Task: estimate the r2SCAN+rVV10 with HSE06 band edges result for Ge on Sb's site in zinc-blende InSb (space group F-43m) (with the pure elements as reservoirs) (remark: an unsure finite-size correction; not checked against measurements).
Answer: midgap formation energy 0.89 eV and favoured charge state with the Fermi energy at the middle of the band gap -1 e

Task: estimate the RPBE result for a H monomer on Cu(110) (remark: not checked against measurements).
Answer: adsorption energy relative to the free atom (negative = bound) -2.284 eV

Task: estimate the DFT-PBEsol result for the band of the bend of OH bonded to two Al (one mode per cell) at the reacting site before the step O-HfCl3* + H2O → O-HfCl2(OH)* + HCl (earlier: HfCl4 binds at O-H and loses Cl as HCl) on hydroxylated α-Al2O3(0001), with 15.3 bridging OH per nm² (1.4 nm² cell) (remark: not checked against measurements).
Answer: IR band intensity per simulation cell (electric field along the surface normal) 15 km/mol

Q: What does LDA on r2SCAN+rVV10 geometries give for an unsupported 8-cation-layer ZrO2 (100) slab cleaved from the tetragonal P42/nmc phase (Miller indices referred to a 3.6 × 3.6 × 5.2 Å cell, 1 H2O adsorbed per 37 Å² surface cell on each side) (remark: not checked against measurements)?
A: The parent-crystal ΔE vs. bulk monoclinic (P21/c) is 54.7 meV per cation.

Q: What does DFT (r2SCAN) give for B at a vacancy trap on the C sublattice of TiC (space group Fm-3m) (boron with 6 Ti in its first coordination shell)?
A: The B Bader charge is -1.43 e and the QTAIM atomic basin volume of B is 12.8 Å3.

Task: estimate the ωB97M-V//ωB97X-D3(BJ) result for the gas-phase dissociation GaMe2(SiMe3)⁺ → GaMe2⁺ + SiMe3 (remark: not checked against measurements).
Answer: dissociation energy D_0 1.40 eV

Task: estimate the DFT (r2SCAN) result for an O atom (bonded to 3 Ga; 3.52 Å from the defect) at interstitial H (charge -1; as H on metal; nearest metals Ga at 1.5 Å, Ga at 3.0 Å, Ga at 3.1 Å, Ga at 3.1 Å and Ga at 3.2 Å) in Ga2O3 in the amorphous state (remark: not checked against measurements; a learned potential made the glass; usually not the lowest form at this charge; without the cell's charged background, about 0.2 eV higher per unit of positive charge; with the core hole its sign may differ).
Answer: O 1s BE shift (initial state only) vs. mean O BE of the defect-free film -0.37 eV and defect-induced initial-state shift in the O 1s binding energy of the same atom -0.56 eV

Q: What does PBEsol (partly with r2SCAN force constants) + T-matrix and Boltzmann transport give for N_Sb in AlSb (space group F-43m) (neutral, defect concentration 1 × 10²⁰ cm⁻³) (remark: the same calculation in r2SCAN missed its lab check)?
A: The κph at room temperature for a 20 nm phonon-boundary scattering length is 3.15 W m⁻¹ K⁻¹, the κph at room temperature for a 100 nm phonon-boundary scattering length is 6.06 W m⁻¹ K⁻¹ and the κph at room temperature for a 1000 nm phonon-boundary scattering length is 12.3 W m⁻¹ K⁻¹.

Task: estimate the DFT (r2SCAN) result for interstitial H next to interstitial H in monoclinic HfO2 (space group P21/c) (charge 0, C1 symmetry, local vibrational mode: the 2nd highest of 4, a rattling of H2 mixed with its rotation, which is far from harmonic).
Answer: Δω_harm (H → D at both defect H atoms) -356.4 cm⁻¹ and ν(H)/ν(D) (harmonic, H → D at both defect H atoms) 1.399

Q: What does LAK with a full core hole on r2SCAN geometries give for an O atom (neighbours Zn at 1.91 Å (which has 4 O), In at 2.15 Å (5 O), In at 2.35 Å (6 O), In at 2.43 Å (6 O); 2.79 Å from the defect) at an O vacancy (charge +2; the missing O was bonded to 2 In and 2 Zn; nearest metals Zn at 1.9 Å, In at 2.2 Å, In at 2.3 Å, Zn at 2.6 Å and Ga at 3.2 Å) in In-Ga-Zn oxide (amorphous, 5:1:6 metal atomic ratio) (1 eV line broadening, absolute energy scale set by the measured peak of ZnO) (remark: not checked against measurements; a learned potential made the glass)?
A: The X-ray absorption cross-section σ at O K-edge peak 1 of 3 is 1.05 Mb, the peak absorption cross section at the oxygen K edge (2nd peak out of 3) is 0.68 Mb and the O K-edge XANES peak cross-section (peak 3 of 3) is 0.42 Mb.

Task: estimate the scalar-relativistic r2SCAN result for the neutral Hf atom in vacuum (most stable of the spin-unrestricted solutions obtained).
Answer: highest occupied orbital energy -3.78 eV

Q: What does DFT (r2SCAN) give for an O atom (bonded to 1 In, 2 Ga and 1 Zn; 3.17 Å from the defect) at an O vacancy holding one H (charge +1; as H on metal; the missing O was bonded to 1 Ga and 3 Zn; nearest metals Zn at 1.7 Å, Zn at 1.9 Å, Zn at 2.2 Å, Ga at 2.9 Å and Zn at 2.9 Å) in amorphous In-Ga-Zn oxide (In:Ga:Zn = 1:3:6) (remark: such values missed their lab check; a learned potential made the glass)?
A: The C_Q(¹⁷O) is 3.63 MHz and the EFG asymmetry parameter η is 0.52.